First-principles data

LDA gives MoWVReTe₈ [No. 8] (remark: doubtful: it includes the strain energy of another functional's geometry) a ΔH_mix relative to Mo₂VReTe₈ (Imm2) and W₂VReTe₈ (Imm2) of -0.621 meV/atom.